| crystal | symmetry | theory | remark | formation energy referenced to the C222 phases of NbHf3O8 and NbV3O8 [meV per atom] |
|---|---|---|---|---|
| NbHf2VO8 | C222 | PBE+U | doubtful: it includes the strain energy of another functional's geometry | -116.8 |